HSE06 hybrid DFT predicts that cubic InSrPbSbO₆ in F-43m, No. 216 (on the lattice of PbSrBiSbO6) (remark: doubtful) has a direction-averaged hole mass mh (harmonic mean) of 1.350 mₑ. DFT (PBEsol) predicts that orthorhombic Pb₃O₄ in Pbam, No. 55 (at 3 GPa) has a direction-averaged hole mass mh (harmonic mean) of 0.331 mₑ. HSE06 hybrid DFT predicts that trigonal BaB₂O₃F₂ in P31m, No. 157 (remark: doubtful) has a direction-averaged hole mass mh (harmonic mean) of 1.781 mₑ. r2SCAN meta-GGA predicts that tetragonal Sr₄Si₃O₁₀ in I4/mmm, No. 139 has a direction-averaged hole mass mh (harmonic mean) of 1.130 mₑ. r²SCAN+D3(BJ)-ATM predicts that ilmenite-type SnCdO₃ (+2.4% uniaxial strain along [1-100]) (remark: doubtful) has a direction-averaged hole mass mh (harmonic mean) of 3.157 mₑ. r2SCAN meta-GGA predicts that orthorhombic InS in Pnnm, No. 58 (+1.5% uniaxial strain along [100]) has a direction-averaged hole mass mh (harmonic mean) of 0.603 mₑ, an E_strain of 0.150 meV per atom and a stress along the uniaxial loading direction (positive for tension) of 0.166 GPa. optPBE-vdW gives YCoZn4 in F-43m (at 2.5 GPa) (remark: doubtful: the gap is so narrow that the bands may be inverted) a direction-averaged hole mass mh (harmonic mean) of 0.159 mₑ. DFT (PBEsol) predicts that trigonal GaInBi₂C₂O₂ in P3m1, No. 156 (on the lattice of Y2InGaC2O2) has a direction-averaged hole mass mh (harmonic mean) of 0.623 mₑ, a modulus of rigidity (Hill average) of 37.05 GPa, an aggregate Young's modulus Y (VRH) of 104.3 GPa, a C11 of 251.9 GPa and a C12 of 143.4 GPa. DFT (PBEsol) predicts that orthorhombic CuInGeS₃ in Ama2, No. 40 has a direction-averaged hole mass mh (harmonic mean) of 0.825 mₑ. HSE06 hybrid DFT predicts that monoclinic C₄H₁₀Cl₂N₁₀Zn in C2/c, No. 15 (at 4 GPa) (remark: doubtful) has a direction-averaged hole mass mh (harmonic mean) of 5.196 mₑ. PBEsol+U gives Cu2HgSiSSe3 in Cm a direction-averaged hole mass mh (harmonic mean) of 0.190 mₑ. SG4 predicts that tetragonal Bi₂Sr₅OSe in P4/mmm, No. 123 has a direction-averaged hole mass mh (harmonic mean) of 0.155 mₑ, a modulus of rigidity (Hill average) of 26.31 GPa, an aggregate Young's modulus Y (VRH) of 64.94 GPa, a C11 of 82.65 GPa and a C12 of 19.70 GPa. r2SCAN meta-GGA gives cubic HfAg₂SO₆ in Fm-3m, No. 225 (at 5 GPa) (remark: doubtful) a direction-averaged hole mass mh (harmonic mean) of 3.656 mₑ. r²SCAN+D3(BJ) predicts that monoclinic SO₃ in P2₁/c, No. 14 has a direction-averaged hole mass mh (harmonic mean) of 3.453 mₑ and a median energy of optical transitions of 11.61 eV. TASK gives trigonal ZrHf₄S₉Se in P3m1, No. 156 a direction-averaged hole mass mh (harmonic mean) of 0.364 mₑ. optPBE-vdW predicts that trigonal Ga₂Mg₂S₂Se₃ in P-3m1, No. 164 has a direction-averaged hole mass mh (harmonic mean) of 0.502 mₑ, a modulus of rigidity (Hill average) of 17.28 GPa, an aggregate Young's modulus Y (VRH) of 44.33 GPa, a C11 of 91.80 GPa and a C12 of 31.38 GPa. TASK predicts that monoclinic CdMg₂I₆ in C2/m, No. 12 (remark: doubtful) has a direction-averaged hole mass mh (harmonic mean) of 0.840 mₑ. HSE06 hybrid DFT predicts that tetragonal AlRb₃F₆ in I4/m, No. 87 (remark: doubtful) has a direction-averaged hole mass mh (harmonic mean) of 8.527 mₑ. r²SCAN+D3(BJ) predicts that tetragonal InCs₂Cl₅ in P4/mmm, No. 123 (remark: doubtful) has a direction-averaged hole mass mh (harmonic mean) of 1.944 mₑ. rVV10 predicts that monoclinic C₆H₇NO₃ in P2₁/m, No. 11 (at 6 GPa) (remark: doubtful) has a direction-averaged hole mass mh (harmonic mean) of 1.798 mₑ. DFT-LDA predicts that C4H12Br6O4Ta2 in P-1 (at 1 GPa) (remark: doubtful) has a direction-averaged hole mass mh (harmonic mean) of 3.889 mₑ. DFT-LDA predicts that Y2SeO6 in I-42m (on the lattice of Y2SO6) (remark: doubtful) has a direction-averaged hole mass mh (harmonic mean) of 1.848 mₑ. MVS gives monoclinic WSr₃O₆ in C2/m, No. 12 (+2% biaxial strain in the (010) plane) a direction-averaged hole mass mh (harmonic mean) of 2.400 mₑ. rev-vdW-DF2 predicts that trigonal Ga₂In₄Se₅S in P3m1, No. 156 (remark: doubtful: the gap is so narrow that the bands may be inverted) has a direction-averaged hole mass mh (harmonic mean) of 0.090 mₑ. r2SCAN meta-GGA predicts that triclinic Ge₄RuP₄ in P1, No. 1 has a direction-averaged hole mass mh (harmonic mean) of 1.066 mₑ. DFT (PBEsol) predicts that trigonal Ti₃Sr₂BaO₉ in P-3m1, No. 164 (+1.6% biaxial strain in the (0001) plane) has a direction-averaged hole mass mh (harmonic mean) of 1.195 mₑ, an E_strain of 6.757 meV per atom and a mean in-plane stress σ∥ (positive = tensile) of 5.777 GPa. r2SCAN meta-GGA predicts that tetragonal Ba₂AgLiTe₂F₂ in P-4m2, No. 115 has a direction-averaged hole mass mh (harmonic mean) of 0.573 mₑ. v2-sregTM predicts that orthorhombic ScGaIn₄P₆ in Pmm2, No. 25 has a direction-averaged hole mass mh (harmonic mean) of 0.342 mₑ. DFT (PBEsol) predicts that rhombohedral ZrSc₂MgO₆ in R3, No. 146 (remark: doubtful) has a direction-averaged hole mass mh (harmonic mean) of 2.739 mₑ. r²SCAN+D3(BJ) gives triclinic C₈H₉NSe in P-1, No. 2 (-0.75% biaxial strain in the (001) plane) (remark: doubtful) a direction-averaged hole mass mh (harmonic mean) of 2.539 mₑ. AM05 gives tetragonal Pb₃BeS₄ in I-42m, No. 121 a direction-averaged hole mass mh (harmonic mean) of 0.478 mₑ. HSE06+D3 gives triclinic C₆H₂B₂Cl₂S₄ in P-1, No. 2 (at 2 GPa) (remark: doubtful) a direction-averaged hole mass mh (harmonic mean) of 0.845 mₑ.